Computed values

rhenium diffusion along the Σ11 (113)[1-10] symmetric tilt grain boundary in face-centered cubic rhodium by RPBE (remark: the same calculation in r2SCAN missed its lab check; not relaxed in its magnetic state) => segregation energy referenced to the solute's lowest-energy site in bulk Rh (negative values favor segregation) -0.01 eV